formula; space group; functional; remark; electron effective mass [m_e]
scandium tantalate; I4₁md; TASK; -; 1.06
Li₂BaTiO₄; I-42m; r2SCAN; doubtful; 2.01
ordered HfSn₀.₅Ge₀.₅O₄; C222; vdW-DF; -; 0.49
ordered ZrS₁.₅Se₀.₅; C2/m; r2SCAN+D3(BJ); doubtful; 0.49